DFT (r2SCAN) run on Y₂GaAl (space group No. 225) finished: energy of formation = -0.5 eV per atom
r²SCAN+U run on CdCo(AsO₄)(OH) (space group No. 62) finished: energy of formation = -1.4 eV per atom